TiN(111), with a full layer of O in the places of the next N, after adsorbing 3.2 F per nm², 0.93 nm² cell / RPBE//r2SCAN+rVV10 (remark: a rebuilt layer, which a real surface needn't reach) / WF: 5.67 eV / ΔWF vs. unmodified surface: 0.30 eV
an adlayer of CH3C on Al-terminated RuAl(100), 1.07 nm² cell / rev-vdW-DF2 / eΦ at an adsorbate coverage of 4.7 per nm²: 3.47 eV / average QTAIM (Bader) charge per adsorbate at 4.7 nm⁻²: -1.74 e / eΦ at an adsorbate coverage of 5.6 per nm²: 3.43 eV / average QTAIM (Bader) charge per adsorbate at 5.6 nm⁻²: -1.72 e / eΦ at an adsorbate coverage of 6.5 per nm²: 3.73 eV / average QTAIM (Bader) charge per adsorbate at 6.5 nm⁻²: -1.71 e
adsorbed Cl atoms on the Si-terminated PtSi(011) facet (b < a < c setting), 1.58 nm² cell / rev-vdW-DF2 / eΦ at an adsorbate coverage of 7.6 per nm²: 5.50 eV / average QTAIM (Bader) charge per adsorbate at 7.6 nm⁻²: -0.67 e
cubic Co (cobalt) (Fm-3m), suspended (110)-oriented film, 0.73 nm in thickness,, 6 atomic layers / RPBE on rescaled PBEsol geometries (remark: this method missed its lab check on elements' work functions) / work function Φ: 4.17 eV
initially bare NiSi(010), in the setting Pnma, whose b is the shortest axis, after adsorbing 7.1 F per nm², 1.13 nm² cell / rev-vdW-DF2//r2SCAN+rVV10 (remark: a rebuilt layer, which a real surface needn't reach; the starting surface has a lower form) / WF: 6.24 eV / ΔWF vs. unmodified surface: 1.37 eV
Si-terminated NiSi<sub>2</sub>(111) with an adlayer of O atoms, 1.15 nm² cell / rev-vdW-DF2 (remark: the surface itself rearranges; at best metastable in rev-vdW-DF2; may be far too high, as forms that rebuild the surface were set aside) / eΦ at an adsorbate coverage of 11.3 per nm²: 5.92 eV / average QTAIM (Bader) charge per adsorbate at 11.3 nm⁻²: -1.51 e / eΦ at an adsorbate coverage of 13.0 per nm²: 7.06 eV / average QTAIM (Bader) charge per adsorbate at 13.0 nm⁻²: -1.47 e
an adlayer of NH3 on Ru/Si-terminated CsCl-type RuSi(110), 0.97 nm² cell / rev-vdW-DF2 (remark: at best metastable in rev-vdW-DF2) / eΦ at an adsorbate coverage of 7.2 per nm²: 2.49 eV / average QTAIM (Bader) charge per adsorbate at 7.2 nm⁻²: -0.04 e
cubic AlIr (Pm-3m), suspended (111)-oriented film, 1.12 nm in thickness,, 13 atomic layers, both faces Al-terminated / PBEsol on rescaled r2SCAN geometries (remark: this method missed its lab check on elements' work functions) / work function Φ: 4.73 eV
initially bare Ag(111), after adsorbing 6.9 Cl per nm², 0.86 nm² cell / RPBE//r2SCAN+rVV10 (remark: r2SCAN+rVV10 missed its lab check on level shifts) / WF: 6.21 eV / ΔWF vs. unmodified surface: 1.95 eV
WC (P-6m2), free-standing 1.85 nm thick (0001) film, 13 atomic layers, both faces W-terminated / PBEsol on rescaled r2SCAN geometries (remark: this method missed its lab check on elements' work functions) / work function Φ: 5.03 eV
layer of atomically adsorbed C on the (010) facet of ScSi terminated by scandium and silicon (indexed with c < a < b), 1.16 nm² cell / rev-vdW-DF2 (remark: lies above a mixture of thinner and denser layers in rev-vdW-DF2) / eΦ at an adsorbate coverage of 3.4 per nm²: 3.68 eV / average QTAIM (Bader) charge per adsorbate at 3.4 nm⁻²: -2.25 e / eΦ at an adsorbate coverage of 5.2 per nm²: 3.82 eV / average QTAIM (Bader) charge per adsorbate at 5.2 nm⁻²: -2.19 e
bare Cu(111) surface, full inhibitor layer of 1-hexyne (bound by BuCCH → C6H9* + ½ H2), 1.48 nm² cell, 6.1 molecules per nm² / r2SCAN+rVV10 / electron work function: 2.50 eV